Simulation summary

[HSE] w-Zn0.67Mg0.33O with Na at 8.33% of the metal sites and charge-balancing vacancies at 4.17% of the O sites, zero stress, one Zn28Mg16Na4O46 special quasirandom structure (SQS), single-domain (remark: not checked against measurements): C11 = 170 GPa, C12 = 93 GPa, C13 = 81 GPa, C33 = 158 GPa, C44 = 40 GPa
[DFT-LDA] wurtzite AlN with Be on 4.17% of the cation sites and Ti on 4.17% of the cation sites, stress-free, one quasi-random Al44Be2Ti2N48 cell, single domain (remark: not checked against measurements): C11 = 384 GPa, C12 = 144 GPa, C13 = 118 GPa, C33 = 347 GPa, C44 = 113 GPa
[r²SCAN+rVV10] wurtzite-structure ZnO containing 25 at.% sodium and 25 at.% aluminum relative to total cations, zero stress, one Zn24Na12Al12O48 special quasirandom structure (SQS), single-domain (remark: not checked against measurements): C11 = 161 GPa, C12 = 93 GPa, C13 = 84 GPa, C33 = 154 GPa, C44 = 37 GPa
[r²SCAN] wurtzite-structure ZnO containing 8.33 at.% lithium and 8.33 at.% yttrium relative to total cations, zero stress, one Zn40Li4Y4O48 special quasirandom structure (SQS), single-domain (remark: not checked against measurements): C11 = 176 GPa, C12 = 108 GPa, C13 = 97 GPa, C33 = 158 GPa, C44 = 35 GPa